{"compound": "rhombohedral C3 O1 Ti4 (0001) surface", "space_group": "R-3m", "method": "r2SCAN", "WF [eV]": 4.5}
{"compound": "orthorhombic Ge1 S1 Se1", "space_group": "I212121", "method": "HSE06", "theoretical E_gap [eV]": 2.9}
{"compound": "tetragonal In1 Mo1 Zr2 (0 0 1) surface", "space_group": "P4/mmm", "method": "r2SCAN", "surface energy [J m-2]": 1.5}
{"compound": "Zr2Mo2C3", "space_group": "R-3m", "method": "r2SCAN", "magnetization M [Bohr magnetons per atom]": 0.0}
{"compound": "monoclinic Ca2 Cs2 O6 Te1", "space_group": "C2/m", "method": "AFQMC on cohesion (against r2SCAN)", "AFQMC correction to E_coh [eV per atom]": -0.06}
{"compound": "hexagonal Co2 Ga3 Y1", "space_group": "P6/mmm", "method": "r2SCAN", "modulus of elasticity in shear [GPa]": 65, "modulus of elasticity [GPa]": 166}
{"compound": "LiCaH", "space_group": "P4/nmm", "method": "r2SCAN", "modulus of elasticity in shear [GPa]": 13, "modulus of elasticity [GPa]": 31}
{"compound": "Na6(PO4)2·H2O", "space_group": "C2/c", "method": "r2SCAN+rVV10", "magnetization M [Bohr magnetons per atom]": 0.0}
{"compound": "Hf6NiAl2", "space_group": "Ama2", "system": "(101) surface, no spin", "method": "r2SCAN", "surface energy [J m-2]": 2.0}
{"compound": "chalcopyrite ZnSnP2", "space_group": "I-42d", "system": "(103) surface", "method": "r2SCAN+rVV10", "surface energy [J m-2]": 1.1}
{"compound": "triclinic Al2 Ca1 N6 Si2 Sr1 (0 0 1) surface", "space_group": "P1", "method": "r2SCAN", "surface energy [J m-2]": 1.5}
{"compound": "orthorhombic Hf2 La2 O7", "space_group": "Cmc21", "method": "HSE06", "theoretical direct band gap [eV]": 5.67}
{"compound": "orthorhombic Ag2 Fe1 Se4 Sn1", "space_group": "Pmn21", "method": "r2SCAN+rVV10", "theoretical direct band gap [eV]": 0.40}
{"compound": "paraelectric hexagonal YMnO3", "space_group": "P63/mmc", "method": "r2SCAN", "modulus of elasticity in shear [GPa]": 78, "modulus of elasticity [GPa]": 203}
{"compound": "KAsF6", "space_group": "R-3", "method": "r2SCAN", "mass density [g/cc]": 3.43, "energy relative to the most stable decomposition products [meV per atom]": -243, "cohesion energy [eV per atom]": 3.77}
{"compound": "RuBe2", "space_group": "Fd-3m", "method": "r2SCAN", "magnetization M [Bohr magnetons per atom]": 0.2}